First-principles data

## gas-phase reaction RuHF5 → RuF4 + HF
ωB97M(2)//PBE0-D3(BJ) results
remark: not checked against measurements; a species has a lower, rearranged form
reaction enthalpy change, ΔH_rxn (298 K): -216.5 kJ/mol

## bulk SnO2 (P42/mnm) in which Nb substitutes for 6.25 mol% of the Sn (dopant density 1.7×10²¹ cm⁻³), periodic dopants in the neutral charge state, lattice vectors of the r2SCAN-relaxed undoped host, spin-orbit effects omitted
r²SCAN results
remark: not checked against measurements; dopant states pin the Fermi level, so the carrier count is an estimate
mean energy of the minority-spin Nb d level in the conduction band (above the valence band edge): 4.30 eV
bottom of the minority-spin Nb d level in the conduction band (above the valence band edge): 3.97 eV
top of the minority-spin Nb d level in the conduction band (above the valence band edge): 4.79 eV
occupancy of the minority-spin Nb d level in the conduction band: 0.0 %
share on Nb of the minority-spin Nb d level in the conduction band: 65 %

## CH3CO* → CH3* + CO* on Ru(10-11)
r2SCAN+rVV10//rev-vdW-DF2 results
remark: not checked against measurements
ΔEr (each adsorbed species calculated separately): -0.60 eV

## gas-phase dissociative electron attachment e⁻ + HfCp2Br2 → HfCpBr2 + Cp⁻
B2GP-PLYP-D3(BJ)//ωB97X-D3(BJ) results
remark: not checked against measurements
0 K thermochemical limit for the reaction: 2.38 eV

## amorphous InGaZnO4, O atom (neighbours Zn at 1.96 Å (which has 4 O), In at 2.18 Å (4 O), In at 2.19 Å (3 O), In at 2.22 Å (5 O); 3.36 Å from the defect) at an O vacancy holding one H (charge 0; as H on metal; the missing O was bonded to 2 In and 1 Zn; nearest metals In at 1.9 Å, In at 2.2 Å, Zn at 2.4 Å, Ga at 3.4 Å and Ga at 3.6 Å)
HSE06 on r2SCAN geometries results
remark: a learned potential made the glass; it may ionize in a larger cell; this form is never the stable one in HSE06
atomic s spin population ρs in the PAW sphere: 0.012 electrons
atomic p spin population (PAW sphere): 0.060 electrons

## gas-phase reaction NiBr → Ni + Br
a collision-limit estimate on ωB97M(2)//PBE0-D3(BJ) results
remark: not checked against measurements; a ground state's spin is unsure
log10(k∞,max/s⁻¹) at 200 °C: -24.3
log10(k∞,max/s⁻¹) at 300 °C: -17.5
log10(k∞,max/s⁻¹) at 400 °C: -12.7

## non-crystalline Ga2O3, Ga atom (neighbours O at 1.83, 1.84, 1.85 and 1.87 Å; nearest metal Ga at 3.03 Å; 4.59 Å from the defect) at an O vacancy (charge +1; the missing O was bonded to 3 Ga; nearest metals Ga at 1.9 Å, Ga at 2.2 Å, Ga at 2.3 Å, Ga at 3.3 Å and Ga at 3.4 Å)
r²SCAN results
remark: a learned potential made the glass; this form is never the stable one in HSE06
atomic s spin population ρs in the PAW sphere: 0.003 electrons
atomic p spin population (PAW sphere): 0.003 electrons
atomic d spin population ρd within the PAW radius: 0.002 electrons

## a-In–Ga–Zn–O with cation ratio In:Ga:Zn = 1:1:4, Zn atom (bonded to 5 O; to 4 O without the defect; 2.68 Å from the defect) at interstitial H (charge +1; as a hydroxyl; nearest metals Zn at 2.4 Å, Ga at 2.5 Å, Zn at 2.7 Å, Zn at 2.7 Å and Zn at 2.7 Å)
LAK on r2SCAN geometries results
remark: such values missed their lab check; a learned potential made the glass; includes a lasting rearrangement of the glass
C_Q(⁶⁷Zn): -17.9 MHz

## amorphous AlF3, ligand transfer F* + Hhfac → hfac* + HF, which hands hfac to a top Al atom (originally bonded to 5 F), 1.39 nm² cell
transition-state theory on ωB97M-V//r2SCAN+rVV10 results
remark: r2SCAN+rVV10 missed its lab check on barriers; a higher saddle may lie on the way; a lower path may exist; one site of one small amorphous model; the barrier may be largely the molecule's release from another site; the products lie above the transition state
log10 of the rate coefficient in s⁻¹ for crossing the activation barrier from the adsorbed state, 150 °C: -5.4
log10 of the rate coefficient in s⁻¹ for crossing the activation barrier from the adsorbed state, 250 °C: -1.8
log10 of the rate coefficient in s⁻¹ for crossing the activation barrier from the adsorbed state, 350 °C: 0.7

## post-reactive complex for WOF4 + SiH4 → WO(SiH3)F3 + HF (silylation, gas phase), spin singlet
PW6B95-D3(BJ)//ωB97X-D3(BJ) results
remark: not checked against measurements
enthalpy relative to the separated reactants at 298 K: 97.8 kJ/mol

## low-cristobalite SiO2(101) surface with 4.9 F per 100 Å², etch step (*O)3SiF + HF(g) + H2O(g) → (*O)2SiF2 + *OH + H2O(g) (HF breaking the Si-O back bond, with H2O as the proton's relay), simulation cell of 1.63 nm²
HSE06-D3(BJ)//r2SCAN+rVV10 with a ωB97M-V cluster correction results
remark: not checked against measurements; a better way to the gas may need less
desorption energy E_des of the volatile product: 0.57 eV

## cubic C [#227], H_i, q = -1, n_def = 1 × 10²⁰ cm⁻³, no scattering by free carriers
r2SCAN + T-matrix and Boltzmann transport results
remark: this method missed its lab check on dopants that give free carriers
lattice contribution to the thermal conductivity at 200 K: 2160 W/m·K
lattice contribution to the thermal conductivity at 400 K: 811 W/m·K
lattice contribution to the thermal conductivity at 600 K: 606 W/m·K

## indium zinc oxide (amorphous, 1 In per 1 Zn), O atom (bonded to 2 In and 2 Zn; 3.41 Å from the defect) at an O vacancy holding one H (charge +1; as H on metal; the missing O was bonded to 1 In and 3 Zn; nearest metals Zn at 1.9 Å, In at 1.9 Å, Zn at 2.1 Å, Zn at 2.6 Å and Zn at 3.3 Å)
HSE06 on r2SCAN geometries results
remark: such values missed their lab check; a learned potential made the glass
nuclear quadrupole coupling constant C_Q of ¹⁷O: 1.57 MHz

## pristine W(110), reaction [C7H7N]H* + Hf(NMe2)4 → [C7H7N]Hf(NMe2)3* + HNMe2 (Hf(NMe2)4 = tetrakis(dimethylamido)hafnium) at a full inhibitor layer of p-toluidine (bound by toluidine → C7H8N* + ½ H2; 2.0 per nm²), A = 1.48 nm² per cell
optB88-vdW//r2SCAN+rVV10 results
remark: not checked against measurements
ETS − E(separated reactants): -0.39 eV
barrier height measured from the adsorbed state: 0.73 eV
ΔE, separated reactants → adsorbed products: -0.93 eV
energy of the separated products relative to the separated reactants: -0.50 eV

## 4H-SiC [#186], nearest-neighbor C_i–N_i pair, 4H polytype, charge 0, spin 1/2, about C1 symmetry, nucleus: Si with 4 C at 1.84 to 1.89 Å, 2.75 Å from the atom with the most spin
DD-PBE0 on HSE06 geometries results
remark: this charge is never the stable one; the isotropic part lacks core polarization
isotropic ²⁹Si hyperfine parameter A_iso: -103 MHz
²⁹Si anisotropic HFCC A_aniso (A∥ = A_iso + 2A_aniso): -7.14 MHz

## process e⁻ + InF(OH)2 → InF(OH)⁻ + OH (DEA, gas phase)
B2GP-PLYP-D3(BJ)//ωB97X-D3(BJ) results
remark: not checked against measurements
0 K thermochemical limit for the reaction: 0.62 eV

## third intermediate in the aqueous cleavage of the Si-N bond of Si(NH2)2(OH)-NHSiH3 (a cluster model of silicon nitride) by HCl, 3 further explicit waters, etchant at 1 mol/L, its parts already together, associative path; at this point: adduct
B3LYP-D4/C-PCM results
Si–N distance to the leaving group: 2.025 Å
new Si–Cl bond length: 2.460 Å
angle subtended at the central atom by the added group and the leaving group: 86 degrees

## gaseous SeOBr2, name: dibromooxoselenium
ωB97M-V//ωB97X-D3(BJ) results
E(cation//cation) − E(cation//neutral): -0.17 eV
energy change on structural relaxation of the anion after vertical electron attachment: -1.56 eV

## boron-doped wurtzite GaN (20.8% of cation sites), zero stress, single Ga38B10N48 SQS, homogeneous polarization switching via the nonpolar h-BN-like phase
LDA results
remark: the same calculation in r2SCAN+rVV10 missed its lab check; real films switch at far lower fields
intrinsic coercive field from the maximum slope of the switching path, forward: 40.3 MV/cm
backward intrinsic coercive field (maximum-slope estimate from the switching path): 39.5 MV/cm

## m-HfO2, Ag_Hf, in the q = -3 charge state
r²SCAN results
mean QTAIM charge q(Hf) of 3 atoms 3.4 Å from the centre of the defect: 2.64 e
mean QTAIM charge q(Hf) of 2 atoms 3.5 Å from the centre of the defect: 2.63 e
Bader atomic charge at a single O site (distance to defect centre: 3.6 Å): -1.29 e
Bader atomic charge at a single Hf site (distance to defect centre: 3.9 Å): 2.60 e
Bader atomic charge at a single O site (distance to defect centre: 4.6 Å): -1.36 e

## gaseous MgCp2, name: bis(cyclopentadienyl)magnesium
ωB97X-D3(BJ) results
r(Mg-C) (center to ligand): 2.321 Å
Cnt–Mg–Cnt angle (Cnt = cyclopentadienyl centroid): 180 degrees

## bare Ag(111), ordered monolayer of the phosphonic acid C10H6F17O3P (R-PO(OH)2 → RPO3H* + ½ H2, R = 1H,1H,2H,2H-perfluorodecyl), 2.78 molecules per nm², 1 per cell
rev-vdW-DF2 results
gauche defect count of the molecular tails: 0 per cell
average number of bonds to the surface: 2 per molecule
mean d(O_mol–Ag_surf): 2.34 Å

## Ru-site S at the commensurate RuAl(110)/3C-SiC(111) heterointerface, Si-terminated on the SiC side, areal solute density 1/1.64 nm⁻², commensurate 13:20 surface cells, θ = 16.1°, ε(SiC) = 0.8%, -1.3%
r²SCAN results
remark: not checked against measurements; an idealized interface, with no sites tried inside the SiC; the host has moments that may be an artifact
minimum segregation energy over all sites, relative to a substitutional site in bulk RuAl (negative if bound): -1.41 eV

## Al3Ti [I4/mmm], randomly placed Al vacancies, D022 structure, 3.1 per 100 lattice sites, or 4% of the Al sites
r2SCAN on PBEsol geometries results
g(EF), electronic density of states per atom at the Fermi level: 0.49 states/(eV atom)